Within SevenNet-0 (machine-learned potential), CdTe (P6₃/mmc) is found to have an energy relative to zinc blende of 198.7 meV/atom.
Within GGA-PBEsol, B₆Mg₂W (P6/mmm) is found to have an electronic DOS in a window of about ±0.2 eV centered on the Fermi energy of 0.248 states/eV per atom.